* exchange reaction SiH₂I₂(g) + SiH₃N(CH₃)₂(g) → SiHI₂N(CH₃)₂(g) + SiH₄(g): transition-state theory with Eckart tunneling on PBE0-D3(BJ)//ωB97X-D3(BJ) (remark: not checked against measurements; part of the path wasn't followed, so the barrier may be higher) log10 of the rate constant in cm³ molecule⁻¹ s⁻¹ (100 °C, high-pressure limit) -24.9, log10 of the rate constant in cm³ molecule⁻¹ s⁻¹ (200 °C, high-pressure limit) -23.0, log10 of the rate constant in cm³ molecule⁻¹ s⁻¹ (300 °C, high-pressure limit) -21.8, log10 of the rate constant in cm³ molecule⁻¹ s⁻¹ (400 °C, high-pressure limit) -20.9
* a Ga dangling bond (backed by three N) near the interface of Al2O3 on Al0.25Ga0.75N(0001), 0.8 Å into the Al0.25Ga0.75N from interface 1, the Ga face, (0001), of Al0.25Ga0.75N against Al2O3, Fermi level at the VBM of Al0.25Ga0.75N, against H2 molecules: r²SCAN (remark: one site in one model; not checked against measurements) formation energy from the H-passivated site (charge +1) -1.38 eV, formation energy from the H-passivated site (charge 0) 0.93 eV, formation energy from the H-passivated site (charge -1) 3.74 eV
* polar Pca2₁ phase of Hf₀.₅Zr₀.₅O₂ with 12.5 cat.% Tb and compensating vacancies on 3.12% of O sites, stress-free, one Hf₁₄Zr₁₄Tb₄O₆₂ SQS, monodomain, 1 = long axis, 3 = polarization direction with fluorite as the nonpolar reference: LDA (remark: not checked against measurements) elastic constant C44 70 GPa, elastic constant C55 68 GPa, elastic constant C66 97 GPa
* α-cristobalite SiO₂(101) surface with 4.9 single silanol groups per nm², O atom (in C9H23Al2O2; bonded to C and 2 Al; one of 2 alike) of the adsorbed product of the step O-SiMe3* + [AlMe2(OiPr)]2 → O-Al2Me3(OiPr)2* + SiMe4 (earlier: SiMe3(NMe2) binds at O-H and loses NMe2 as HNMe2), surface concentration Γ = 0.61 nm⁻²: r²SCAN ΔSCF on r²SCAN+rVV10 geometries (remark: not checked against measurements; the product may have lower forms) core-level O 1s binding-energy shift (relative to O bonded to C and 2 Al in gaseous [AlMe2(OiPr)]2) 0.15 eV, initial-state part of the O 1s shift (relative to O bonded to C and 2 Al in gaseous [AlMe2(OiPr)]2) 0.65 eV, final-state (screening) part of the O 1s shift (relative to O bonded to C and 2 Al in gaseous [AlMe2(OiPr)]2) -0.50 eV